DFT results

Calculations on PbSnSSe (P21/m) with DFT (LDA) (remark: doubtful) yield an electron effective mass of 0.12 mₑ.
Calculations on lead substituting for bismuth in A15 Nb$_3$Bi (1 in 8) with DFT-PBEsol yield a substitutional energy of 0.33 eV.
Calculations on the (100) CaNiO$_3$ surface (I4/mcm) (10.1 Å film) with PBEsol+DMFT yield a calculated electronic band gap of 0.00 eV.
Calculations on arsenic substituting for phosphorus in Ba$_4$GeP (P4/mmm) (1 in 4) with DFT (LDA) (remark: doubtful: it includes the strain energy of another functional's geometry) yield a substitutional energy of -0.16 eV.
With DFT (LDA), we obtain for a neutral titanium self-interstitial in TiVInC (P6$_3$mc) (32-atom cell, from the pure elements) (remark: doubtful: it includes the strain energy of another functional's geometry) a formation energy of 4.31 eV.
With r2SCAN-L, we obtain for gold substituting for palladium (9-fold site) in CaPd$_4$Ga$_6$ (P$\bar{6}$m2) (1 in 12) an electronic DOS in a window of about ±0.4 eV centered on the Fermi energy of 0.346 states/eV per atom.
With DFT-PBEsol, we obtain for Mn$_3$Ni (I4/mmm) (remark: doubtful) a magnetic moment of 0.31 μB/atom.
With SevenNet-l3i5 (machine-learned potential), we obtain for the (110) Heusler TiCo$_2$Sn surface (8.5 Å film) an E$_{surf}$ of 1.30 J/m^2.
Calculations on the (110) PuSb$_2$ surface (Cmce) (6.5 Å film) with PBEsol+SOC yield an E$_{surf}$ of 0.78 J/m^2.
Calculations on a neutral niobium-on-zirconium antisite defect in ZrNbGa (P4/nmm) (24-atom cell, from the pure elements) with DFT-PBEsol yield a formation energy of 0.66 eV.
With PET-OMat-S+D3(BJ) (machine-learned potential), we obtain for PtI$_2$Br (C2/c) a K$_0$ of 23 GPa.
Calculations on the neutral nitrogen interstitial in NbRh$_5$Si (P4/mmm) (28-atom cell) with v2-sregTM yield an electronic DOS in a window of about ±0.4 eV centered on the Fermi energy of 0.679 states/eV per atom.
Calculations on TaWSe3Te (P3m1) with rVV10 yield an electronic DOS in a window of about ±0.4 eV centered on the Fermi energy of 0.450 states/eV per atom.
Calculations on a neutral Ga vacancy (7-fold site) in Sr3Ag2Ga7 (C2/m) (36-atom cell) with r2SCAN+D3(BJ) yield an electronic DOS in a window of about ±0.4 eV centered on the Fermi energy of 0.371 states/eV per atom.
With DFT-PBEsol, we obtain for InGa3N2Sb2 (R3m) a calculated electronic band gap of 0.00 eV.
With r2SCAN+SOC, we obtain for the (001) surface of HfTa4C5 (I4/m) (8.9 Å film) (remark: doubtful) an electronic DOS in a window of about ±0.2 eV centered on the Fermi energy of 0.261 states/eV per atom.
Calculations on the (100) TiMo$_2$Al$_2$ surface (P4/mbm) (6.7 Å film) with rev-vdW-DF2 yield a calculated electronic band gap of 0.00 eV.
With DFT-HSE06, we obtain for the (11$\bar{2}$0) Sr$_2$CuO$_2$Br surface (R$\bar{3}$m) (6.0 Å film) a VBM depth below vacuum of 4.24 eV.
Calculations on the (010) surface of CdSn5Se6 (C2/m) (12.5 Å film) with DFT-PBEsol yield a VBM depth below vacuum of 4.56 eV.
Calculations on the (101) Cs$_2$TeCl$_4$Br$_2$ surface (I4/mmm) (12.2 Å film) with DFT-HSE06 yield a VBM depth below vacuum of 6.39 eV.
With DFT-PBEsol, we obtain for BeSiSb$_2$ (I$\bar{4}$2d) a Θ$_D$ (elastic) of 333.1 K.
With PBEsol+D3(BJ), we obtain for Se$_3$S$_5$ (P1) (remark: doubtful) a m$_h$* (harmonic average over directions) of 0.286 mₑ.
With DFT-r2SCAN, we obtain for the (100) ordered Hg$_{0.5}$Zn$_{0.5}$Se surface (Pna2$_1$) (7.2 Å film) a VBM depth below vacuum of 5.77 eV.
With CAM-B3LYP, we obtain for Ca$_3$Bi$_3$As$_2$PSe$_2$S (P1) a calculated electronic band gap of 3.69 eV.